DFT results

compound, symmetry, theory, remark, enthalpy of formation [eV atom⁻¹]
CuPtRhNb, I-4m2, LDA, -, -0.5
WTiTaSi₆, Fmm2, HSE06, doubtful: it includes the strain energy of another functional's geometry, -0.4
CdTlAs3O6, R3, r2SCAN, -, -1.2
TaNb2Bi3, I41md, PBEsol, -, 0.3
ZrTiSe3Te, P3m1, r2SCAN+rVV10, -, -1.3
NbBiPb₂O₆, C2/m, rSCAN, doubtful: it includes the strain energy of another functional's geometry, -1.8
PbHgF₆, R-3, SCAN+rVV10, doubtful: it relaxed to a cell whose proportions differ from the given one's by over 8%, -1.8
HgRb₂F₅, P4/mmm, HSE06, -, -1.9